DFT results

Task: estimate the SevenNet-l3i5 (machine-learned potential) result for Cu2PSe4 (I-42m).
Answer: elastic constant C44 16.25 GPa, Poisson's ratio (Hill average) 0.351, longitudinal speed of sound in a polycrystal 3.239 km/s, transverse speed of sound in a polycrystal 1.553 km/s and elastic Debye temperature 181.0 K

Task: estimate the GGA-PBEsol result for Cs2TlCl5 (I4mm).
Answer: calculated band gap 2.20 eV

Task: estimate the r²SCAN50 result for AlGaSnI6 (R3) (+1% uniaxial strain along [1-100], other dimensions held).
Answer: calculated band gap 4.95 eV

Q: What does BLYP give for La2Ga2TeSe3 (Pm) (remark: doubtful: it includes the strain energy of another functional's geometry)?
A: The energy of formation is -1.33 eV per atom.

Task: estimate the vdW-DF2 result for PtSe3TeTi (P3m1).
Answer: calculated band gap 0.00 eV

Q: What does GGA-PBEsol give for wurtzite-stannite Cu2MgSe4Si (+1.2% [010] uniaxial strain)?
A: The lowest optical phonon at the zone centre (negative if imaginary) is 40.91 cm⁻¹.

Q: What does DD-r²SCANH give for KLaO6Zr2 (P4/mmm)?
A: The calculated band gap is 5.33 eV.

Task: estimate the HSE result for Ba2GeSn (Amm2) (ε_biax = +2.25% in the (001) plane).
Answer: calculated band gap 0.00 eV

Q: What does HISS give for ScRhPt2 (P4/mmm)?
A: The elastic constant C13 is 164.8 GPa, the elastic constant C33 is 348.5 GPa, the elastic constant C44 is 144.9 GPa, the Poisson's ratio (Hill average) is 0.274, the longitudinal speed of sound in a polycrystal is 5.137 km/s and the transverse speed of sound in a polycrystal is 2.868 km/s.

Task: estimate the GGA-PBEsol result for Au3NaS4Ti (P-43m).
Answer: shear modulus (Hill average) 17.25 GPa, Young's modulus (Hill average) 46.61 GPa, elastic constant C11 84.60 GPa, elastic constant C12 35.96 GPa and elastic constant C44 13.67 GPa

Q: What does optB88-vdW give for MgSc3FeCo (I4/mmm)?
A: The density of states within about 0.4 eV of the Fermi level is 0.666 states/eV per atom.

Q: What does LDA give for Zr2AgIn (Pmm2)?
A: The energy of formation is -0.23 eV per atom.